Computed values

CuZnSeBr in Pmmn by a calculation of effective masses (r2SCAN on HSE06+D3's structure, without spin-orbit coupling) -> direction-averaged hole mass 0.98 m₀, DOS effective mass of electrons mde 0.18 m₀, electron effective mass in the lightest direction 0.14 m₀, electron effective mass in the heaviest direction 0.23 m₀, energy of the next band above the CBM at the same k-point, relative to the CBM 1.91 eV, m*_DOS,h 3.79 m₀
Rb4CdSbCl3 in Pmn21 by a calculation of effective masses (r2SCAN on HSE06's structure, without spin-orbit coupling) -> direction-averaged hole mass 0.29 m₀, DOS effective mass of electrons mde 0.31 m₀, electron effective mass in the lightest direction 0.16 m₀, electron effective mass in the heaviest direction 0.73 m₀, energy of the next band above the CBM at the same k-point, relative to the CBM 0.53 eV, m*_DOS,h 0.69 m₀
Ge2SiC3 in Cmc21 by r2SCAN, averaged at 300 K -> direction-averaged hole mass 0.88 m₀
SrLaAlSnO6 in R3 by a calculation of effective masses (r2SCAN on HSE06's structure, without spin-orbit coupling) -> direction-averaged hole mass 1.76 m₀, DOS effective mass of electrons mde 0.51 m₀, electron effective mass in the lightest direction 0.44 m₀, electron effective mass in the heaviest direction 0.57 m₀, energy of the next band above the CBM at the same k-point, relative to the CBM 0.80 eV, m*_DOS,h 4.13 m₀
Ge3As2S3 in Pmn21 by r2SCAN+rVV10, averaged at 300 K -> direction-averaged hole mass 0.26 m₀
Sr3PbO4 in Pm-3m by r2SCAN, averaged at 300 K -> direction-averaged hole mass 0.20 m₀
LuYS3 in Imm2 by r2SCAN+rVV10, averaged at 300 K -> direction-averaged hole mass 0.58 m₀
AlCrTe2 in I-42d by r2SCAN+rVV10, averaged at 300 K -> direction-averaged hole mass 3.94 m₀
NaPbSeBr in P4/nmm by r2SCAN, averaged at 300 K -> direction-averaged hole mass 0.21 m₀
BaPb4S5 in I4/m by r2SCAN+rVV10, averaged at 300 K -> direction-averaged hole mass 0.48 m₀
AgCrSe2 in R3m by r2SCAN, averaged at 300 K -> direction-averaged hole mass 0.99 m₀
ZnBe2I4Br2 in P42/m by r2SCAN+rVV10, averaged at 300 K -> direction-averaged hole mass 2.33 m₀
HgVO3 in P-1 by r2SCAN+rVV10, averaged at 300 K -> direction-averaged hole mass 1.13 m₀
KGeSb in P63mc by r2SCAN+rVV10, averaged at 300 K -> direction-averaged hole mass 0.34 m₀
BeSnO3 in R-3c by a calculation of effective masses (r2SCAN on HSE06's structure, without spin-orbit coupling) -> direction-averaged hole mass 4.62 m₀, DOS effective mass of electrons mde 0.39 m₀, electron effective mass in the lightest direction 0.38 m₀, electron effective mass in the heaviest direction 0.40 m₀, energy of the next band above the CBM at the same k-point, relative to the CBM 5.00 eV, m*_DOS,h 22.84 m₀
PbHgBr4 in C2/m by r2SCAN, averaged at 300 K -> direction-averaged hole mass 1.37 m₀